We ran r2SCAN+rVV10 on Pb2US4 (lead uranium sulfide) (space group Pbam, No. 55) and found that its absolute local spin moment on U including SOC is 1.79 μ_B and its net μ_spin (SOC) is 1.90 μB per formula unit.
We ran DFT-r2SCAN on Zr4TaGa3 intermetallic (space group I4/mcm, No. 140) and found that its elastic modulus c11 is 229 GPa, its elastic modulus c12 is 90.2 GPa, its elastic modulus c13 is 73.0 GPa, its elastic modulus c33 is 207 GPa, its elastic modulus c44 is 43.1 GPa and its elastic modulus c66 is 91.7 GPa.
When Rh5CuZn2B2 (space group P4/mbm) is calculated with DFT-r2SCAN, the mean Bader charge on rhodium atoms is -0.34 e, the mean Bader charge on copper atoms is 0.07 e, the mean Bader charge on zinc atoms is 0.65 e and the mean Bader charge on boron atoms is 0.15 e.
When CsInSn2F8 (cesium indium tin fluoride) (space group P-1, No. 2) is calculated with r2SCAN+SOC, the r2SCAN band gap with spin-orbit coupling is 3.69 eV.